Simulation summary

At the SCAN+rVV10 level, a neutral In vacancy in Sr2In2Bi2As (space group C2/m) (28-atom cell, from the pure elements) (remark: doubtful: it includes the strain energy of another functional's geometry) shows a formation energy of 1.01 eV.
According to LAK, ordered CdSe₀.₂₅S₀.₅Te₀.₂₅ (space group Cm) (remark: doubtful) has a reciprocal of the direction-averaged inverse hole effective mass of 0.371 m₀.
At the BLYP level, the (100) surface of Ca2Zn3 (space group Immm) (4.4 Å film) (remark: doubtful) shows a density of electronic states g(E) within roughly 0.2 eV on either side of the Fermi level of 0.805 states/eV per atom.
According to PET-OMat-S (machine-learned potential), ordered Ga₀.₅Al₀.₅As₀.₅Sb₀.₅ (space group Pmc2₁) has a formation energy from the elements of -0.25 eV atom⁻¹.
According to r2SCAN meta-GGA, Ti₃Sn (space group I4/mmm) has a density of electronic states g(E) within roughly 0.2 eV on either side of the Fermi level of 1.041 states/eV per atom and a Fermi-surface average of vF of 2.419 10⁵ m/s.
At the r2SCAN meta-GGA level, ordered Mg₀.₂₅Hg₀.₇₅Se₀.₂₅Te₀.₇₅ (space group Pmm2) shows an average volume per atom of 33.3 Å³ per atom.
At the DFT (PBEsol) level, a (110) film of MgCu₂In (about 11 Å thick, with Zn for the outermost Cu) shows a mean nearest-neighbour (NN) spacing of 2.710 Å, a thickness t measured between outermost atomic centres of 9.597 Å and a distance from a substituent to the closest unsubstituted atom of the slab of 2.708 Å.
At the DFT (PBEsol) level, BaHfV2O8 (space group P-3m1) shows an elastic stiffness constant C13 of 38.23 GPa, an elastic stiffness constant C33 of 99.67 GPa, an elastic stiffness constant C44 of 24.82 GPa and an isotropic Poisson ratio (VRH) of 0.324.
At the TM level, Ta₅MoN₆ (space group P6̄) shows a density of electronic states g(E) within roughly 0.4 eV on either side of the Fermi level of 0.301 states/eV per atom.
At the DFT-LDA level, a neutral Ge antisite on the Nb site in Nb₂Mn₃Ge (space group R3̄m) (24-atom cell) (remark: doubtful) shows a total spin moment per cell of 11.43 μB.
At the HSE06 hybrid DFT level, Mg2InCuAl3Ge2 (space group Amm2) shows a calculated band gap of 0.00 eV.
At the HSE06 hybrid DFT level, Co₅Ag₂Cu (space group P3m1) shows a density of electronic states g(E) within roughly 0.4 eV on either side of the Fermi level of 0.249 states/eV per atom, a spin polarization around the Fermi energy of -9.33 % and a maximum spin magnetic moment on a single atom of 2.269 μB.
At the vdW-DF3-opt1 level, Pt substituting for Cu (next to 3 Ga and 6 La) in LaCuGa (space group P31m) (1 in 18) shows a density of electronic states g(E) within roughly 0.4 eV on either side of the Fermi level of 0.601 states/eV per atom.
According to r2SCAN meta-GGA, the ordered Hf₀.₅Zr₀.₅Ag (110) surface (space group P4mm) (4.8 Å film) has a density of electronic states g(E) within roughly 0.2 eV on either side of the Fermi level of 1.098 states/eV per atom.
At the DFT-LDA level, a (100) film of Sc2Al3Ge2 (about 10 Å thick (on the ordered crystal's own axes), with Mg for the outermost Al) shows a WF of 3.49 eV.
According to r²SCAN+rVV10, Hf on the In site in InBi (space group P4/nmm) (1 in 16) (remark: doubtful) has a ΔE_sub of 0.48 eV.
According to rev-vdW-DF2, MnNiSe₂S₂ (space group Cm) has an average volume per atom of 17.5 Å³ per atom.
According to SevenNet-0 (machine-learned potential), SrCaHfBiO₆ (space group Cm) has a maximum phonon frequency at Γ (simulation cell) of 686.0 cm-1.
At the r2SCAN meta-GGA level, In₆NSb₃As₂ (space group Cm) shows a mean nearest-neighbour (NN) distance of antimony for a coordination number of 4 of 2.818 Å.
According to DFT (PBEsol), Zr₆CN₂ (space group P3̄1m) (remark: without LO-TO splitting) has a top zone-centre optical mode of 577 cm-1.
According to AM05, Zr₆SnBi₂ (space group P6̄2m) (remark: doubtful: it includes the strain energy of another functional's geometry) has a formation energy from the elements of -0.41 eV atom⁻¹.
According to r²SCAN+SOC, TaNb7P8 (space group Cmm2) has a density of electronic states g(E) within roughly 0.4 eV on either side of the Fermi level of 0.224 states/eV per atom.
At the HSE06 hybrid DFT level, a neutral O vacancy in Ag₂CrO₂ (space group P3̄m1) (35-atom cell) shows a density of electronic states g(E) within roughly 0.4 eV on either side of the Fermi level of 0.091 states/eV per atom, a spin polarization around the Fermi energy of 40.44 %, a total spin moment per cell of 21.23 μB and a maximum spin magnetic moment on a single atom of 2.602 μB.
At the CAM-B3LYP level, a neutral Te vacancy in SrAl₂Te₄ (space group I422) (28-atom cell) shows a calculated largest energy gap near the Fermi level of 4.403 eV and a calculated energy of the lowest unoccupied state relative to the highest occupied state of 4.403 eV.
According to DFT (PBEsol), vanadium on the Sn site in β-SnTe (1 in 16) has a total spin moment per cell of 3 μB and a maximum spin magnetic moment on a single atom of 2.668 μB.
According to r2SCAN meta-GGA, Au on the In site in chalcopyrite AgInTe₂ (1 in 8) has a lattice constant a of 6.455 Å, a lattice constant c of 12.89 Å, an average distance from the dopant site to its 4 nearest neighbors of 2.716 Å and a per-atom volume change ΔV/V0 of -1.531 %.
According to HSE06 hybrid DFT, RbO₂F₂ (space group C2/m) (remark: doubtful: it includes the strain energy of another functional's geometry) has a formation energy from the elements of -0.77 eV atom⁻¹.
At the DFT (PBEsol) level, MgSc₂Hf (space group R3̄m) shows a formation energy from the elements of 0.01 eV atom⁻¹.
At the HSE06 hybrid DFT level, a (0001) film of Pt₃Ag₂ (about 12 Å thick) shows a density of electronic states g(E) within roughly 0.2 eV on either side of the Fermi level of 0.292 states/eV per atom.
At the BEEF-vdW level, O on the F site (site 1 of 3) in NiBF₅ (space group C2/c) (1 in 20) (remark: not the ground state; doubtful: it includes the strain energy of another functional's geometry) shows a ΔE_sub of 2.53 eV.
At the SOGGA11 level, a neutral Pt vacancy (site 1 of 4) in Sr₃Pt₈Zn (space group Cm) (36-atom cell) shows a density of electronic states g(E) within roughly 0.4 eV on either side of the Fermi level of 0.489 states/eV per atom.
According to DFT-LDA, Ge on the As site (next to 2 Ga and 2 In) in ordered In₀.₇₅Ga₀.₂₅As₀.₇₅Sb₀.₂₅ (space group Pmm2) (1 in 12) (remark: doubtful: it includes the strain energy of another functional's geometry) has a ΔE_sub of 0.84 eV.